crystal	space group	theory	calculated Eg [eV]
CrAmO4 (chromium americium oxide)	I41/amd	hybrid DFT (HSE06)	0.89